Calculated properties

With DFT-PBE, we obtain for Pt2GeSi in Pm (at 4 GPa) a DOS near EF (about ±0.4 eV) of 0.251 states/eV per atom.

With PET-MAD-S 1.6 (machine-learned potential), we obtain for BiNb2Ge2Sb in P4mm a bulk modulus K of 109 GPa.

Calculations on NiAs-type titanium monosulfide (-1.6% uniaxial strain along [0001]) with DFT-PBEsol yield a mean lateral strain ε_lat of 0.571 %.

Calculations on MoAl2 in I41/amd (+1% biaxial strain in the (001) plane) with DFT-PBEsol yield a DOS near EF (about ±0.4 eV) of 0.795 states/eV per atom.

Calculations on Ru6CN2 in P312 with DFT (LDA) yield a formation energy per atom of 0.22 eV atom⁻¹.

Calculations on MgHgS2 in R3m (-2.4% uniaxial strain along [11-20], other dimensions held) with DFT (LDA) yield a minimum optical phonon frequency ω_min at the Γ point (imaginary modes negative) of 39.16 cm⁻¹.

Calculations on CuPt-ordered InAlP2 in R3m (-1.5% biaxial strain in the (0001) plane) with DFT-PBE yield a perpendicular strain ε⊥ along the (0001) normal of 0.820 %.

With DFT-r2SCAN, we obtain for tin disulfide in Fd-3m (+2% uniaxial strain along [110]) a volume per atom of 23.9 A^3/atom.

With DFT (LDA), we obtain for a two-dimensional crystal of WMoS4 a formation energy per atom of -1.10 eV atom⁻¹.

With DFT-r2SCAN, we obtain for Sc4GeAlC2 in P-6m2 (-3% uniaxial strain along [0001]) a calculated band gap Eg of 0.00 eV.

Calculations on Sn2S3Se in Pmc2_1 (-1.2% uniaxial strain along [010]) with PBE+D3(BJ) yield a distance from S to its farthest first-shell neighbor of 2.606 Å and a mean lateral strain ε_lat of 0.332 %.

With DFT-PBEsol, we obtain for La2PdCoSi4 in Amm2 (at 4 GPa) a calculated band gap Eg of 0.00 eV.

Calculations on Co6B2Sn5 in P-62m with DFT-PBE yield a formation energy per atom of -0.15 eV atom⁻¹.

Calculations on Ga2PAs in P3m1 (-3% biaxial strain in the (0001) plane) with DFT-PBEsol yield a minimum optical phonon frequency ω_min at the Γ point (imaginary modes negative) of 61.71 cm⁻¹.

Calculations on HfNb3WC5 in R3m (+0.5% biaxial strain in the (0001) plane) with MACE-MPA-0 (machine-learned potential) yield an energy relative to the unstrained structure of 0.900 meV atom⁻¹ and a mean in-plane stress (negative in compression) of 2.519 GPa.

Calculations on MoReTe4 in P-6m2 with DFT (LDA) yield a net magnetization of 0.01 μ_B/atom.

Calculations on In3Al3AsSb5 in Pmm2 with DFT-r2SCAN (remark: doubtful) yield a conduction-band effective mass of 0.07 mₑ.

Calculations on Ca3AsI3 in Pm-3m with DFT-PBEsol yield a minimum optical phonon frequency ω_min at the Γ point (imaginary modes negative) of 22.96 cm⁻¹ and a birefringence Δn (ne − no) of 0.000.

Calculations on In4AsSb3 in P-4m2 with PET-MAD-S 1.6 (machine-learned potential) yield a C44 of 29.94 GPa, a ν (Hill average) of 0.292, a Vickers hardness predicted by an empirical model of 3.385 GPa, a vL (polycrystal) of 3.683 km/s, an isotropic aggregate VS of 1.997 km/s and an elastic Debye temperature θD of 206.4 K.

With DFT-PBE, we obtain for InAlNSb in R3m (-2.25% uniaxial strain along [1-100]) (remark: doubtful) an energy relative to the unstrained structure of 0.890 meV atom⁻¹.

Calculations on manganese sulfide in I-4m2 (-2% biaxial strain in the (001) plane) with DFT-PBEsol yield a largest atomic spin magnetic moment of 3.719 μ_B, an energy relative to the unstrained structure of 3.184 meV atom⁻¹ and a mean in-plane stress (negative in compression) of -1.183 GPa. When unstrained MnS (α, Fm-3m) is measured, the ordered moment is 5 μB (for Mn, 4.2 K).

With DFT-PBEsol, we obtain for BaSnN2C2S2Cl2 in Pm (-0.8% biaxial strain in the (001) plane) a conduction-band effective mass of 0.86 mₑ.

With rev-vdW-DF2, we obtain for PtCo3Ge2Si2 in Pm (at 12 GPa) a volume per atom of 12.6 A^3/atom.

With PET-OMAD-S (machine-learned potential), we obtain for CsRbW4S12 in F-43m (remark: without LO-TO splitting) an ω_max(Γ) of 466 cm⁻¹.

Calculations on WGeSi in Amm2 with AM05 yield a volume per atom of 14.0 A^3/atom.

With MACE-MPA-0 (machine-learned potential), we obtain for ScCu2AlO4 in P2/m a VRH shear modulus G of 58.22 GPa and a Hill Young's modulus EH of 154.4 GPa.

With PET-OMat-S (machine-learned potential), we obtain for SrTi2Si2 in P-3m1 a VRH shear modulus G of 16.42 GPa, a Hill Young's modulus EH of 44.93 GPa, a C11 of 76.70 GPa, a C12 of 60.05 GPa, a C13 of 39.13 GPa and a C33 of 83.38 GPa.

With RPBE, we obtain for SnGe in F-43m (remark: without LO-TO splitting) an ω_max(Γ) of 214 cm⁻¹.

Calculations on Sr2MnFeO6 in P4/mmm with HSEsol yield a calculated band gap Eg of 0.00 eV.

With optB88-vdW, we obtain for SnCdSSe in Pm (-3% biaxial strain in the (001) plane) a DOS near EF (about ±0.2 eV) of 0.126 states/eV per atom.

With r2SCAN+D3(BJ), we obtain for ZrPtS2Se2 in P-3m1 a DOS near EF (about ±0.4 eV) of 0.107 states/eV per atom.

Calculations on CaFeSiO4 in Pnma with PBE+U yield a volume per atom of 12.9 A^3/atom.